1. ordered Ta0.5Nb0.5Al2 in P2: PET-MAD-S 1.6 (machine-learned potential) lowest zone-center optical phonon frequency (negative if imaginary) 49.74 1/cm
2. delafossite CuRhO2 in R-3m, (0001)-plane biaxial strain: +3%, cell clamped out of plane: SevenNet-0 (machine-learned potential) lowest zone-center optical phonon frequency (negative if imaginary) 102.5 1/cm
3. YScN2 in P4/mmm: LDA lowest zone-center optical phonon frequency (negative if imaginary) -153.2 1/cm
4. zinc-blende indium arsenide in F-43m, -1.2% biaxial strain parallel to (111): CHGNet 0.3.0 (machine-learned potential) lowest zone-center optical phonon frequency (negative if imaginary) 120.6 1/cm
5. TiSi in Cmmm, +2.4% biaxial strain in the (100) plane: PET-OMAD-S (machine-learned potential) lowest zone-center optical phonon frequency (negative if imaginary) 142.1 1/cm
6. ordered Si0.5Ge0.5 in P-3m1, +2.4% biaxial strain parallel to (0001): GFN1-xTB (tight binding) lowest zone-center optical phonon frequency (negative if imaginary) 48.95 1/cm
7. TiMoAlC in P-3m1: PBEsol lowest zone-center optical phonon frequency (negative if imaginary) 94.73 1/cm
8. NbCu in P4/nmm: PET-MAD-S 1.6 (machine-learned potential) lowest zone-center optical phonon frequency (negative if imaginary) 128.8 1/cm
9. SrCaZr2O6 in P4/mmm: SevenNet-l3i5+D3(BJ) (machine-learned potential) lowest zone-center optical phonon frequency (negative if imaginary) -200.7 1/cm
10. GaSBr in Pmmn: LDA lowest zone-center optical phonon frequency (negative if imaginary) 24.11 1/cm
11. CrZr4NbN6 in P-3m1: PET-OMat-S (machine-learned potential) lowest zone-center optical phonon frequency (negative if imaginary) 90.29 1/cm
12. RbLuF4 in R-3m: PBE (remark: doubtful) lowest zone-center optical phonon frequency (negative if imaginary) 54.87 1/cm
13. Mg2ZnSSe2 in I-4m2: r²SCAN lowest zone-center optical phonon frequency (negative if imaginary) 72.70 1/cm
14. In2AlSbAs2 in P3m1, -1.6% biaxial strain parallel to (0001): PET-OMat-S+D3(BJ) (machine-learned potential) lowest zone-center optical phonon frequency (negative if imaginary) 16.05 1/cm
15. Ba2SbTaO6 in R-3: PBE lowest zone-center optical phonon frequency (negative if imaginary) -36.51 1/cm
16. cadmium oxide in F-43m, +0.75% biaxial strain parallel to (001): PET-OMat-S (machine-learned potential) lowest zone-center optical phonon frequency (negative if imaginary) 307.1 1/cm
17. ordered MoS0.5SeTe0.5 in P3m1, -0.8% biaxial strain parallel to (0001): PBE+D3(BJ) lowest zone-center optical phonon frequency (negative if imaginary) 31.71 1/cm
18. silicon carbide in P63/mmc: CHGNet 0.3.0 (machine-learned potential) lowest zone-center optical phonon frequency (negative if imaginary) 323.3 1/cm
19. HgGeN2 in P-6m2: vdW-DF lowest zone-center optical phonon frequency (negative if imaginary) -97.25 1/cm
20. anatase titanium dioxide, +1% biaxial strain parallel to (001): PET-MAD-S 1.6 (machine-learned potential) lowest zone-center optical phonon frequency (negative if imaginary) 97.10 1/cm
21. Mg4Zn3O7 in Imm2: rigid-ion Morse (force field) lowest zone-center optical phonon frequency (negative if imaginary) 114.6 1/cm
22. PtCoGe2 in Pmc21: SevenNet-l3i5 (machine-learned potential) lowest zone-center optical phonon frequency (negative if imaginary) 55.78 1/cm
23. Ga2SeTe2, sheet: CHGNet 0.3.0 (machine-learned potential) lowest zone-center optical phonon frequency (negative if imaginary) -28.65 1/cm
24. Ba3MgP2O in P4/mmm: PBE lowest zone-center optical phonon frequency (negative if imaginary) -122.3 1/cm
25. SnSb2Te4, sheet, +0.8% biaxial strain in its plane: PBE lowest zone-center optical phonon frequency (negative if imaginary) 29.91 1/cm
26. AgGaSeTe in P4/mmm: MACE-MPA-0 (machine-learned potential) lowest zone-center optical phonon frequency (negative if imaginary) -65.98 1/cm
27. ordered Sn0.5Si0.5O2 in P-3m1: PBE lowest zone-center optical phonon frequency (negative if imaginary) -236.8 1/cm
28. B3P2As in I-4m2, +1% strain along [100], no Poisson relaxation: MACE-MPA-0+D3(BJ) (machine-learned potential) lowest zone-center optical phonon frequency (negative if imaginary) 190.1 1/cm
29. cubic gallium nitride, ε_[111] = +1%, uniaxial: GFN1-xTB (tight binding) lowest zone-center optical phonon frequency (negative if imaginary) 401.4 1/cm
30. vacancy-ordered double perovskite Cs2PdI6, ε_[110] = -1%, uniaxial: MACE-MPA-0 (machine-learned potential) lowest zone-center optical phonon frequency (negative if imaginary) 23.18 1/cm
31. ε-iron monosilicide in P213, at 4 GPa: MACE-MPA-0 (machine-learned potential) lowest zone-center optical phonon frequency (negative if imaginary) 187.2 1/cm
32. Mo2Se3Te in P3m1: PBE+D3(BJ) lowest zone-center optical phonon frequency (negative if imaginary) 31.11 1/cm